DFT results

compound; space group; method; ΔHf [eV/atom]
Ag6Ge2SiS9; Cc; r²SCAN+rVV10; -0.35
CsIrTe₂; R3̄m, No. 166; r²SCAN+rVV10; -0.62
HfNb3S2; Pmma; r²SCAN+rVV10; -0.95
Sc3IrO6; R-3; r2SCAN; -3.03
LiZn3In5Te2Se9; C2; r²SCAN+rVV10; -0.71
BaLa₉Ge₂S₈; R3̄m, No. 166; r2SCAN; -2.17
AgCuZnSiTe4; I-4; HSE06; -0.28
Ti₉B₄C₇; R3̄m, No. 166; r2SCAN; -1.01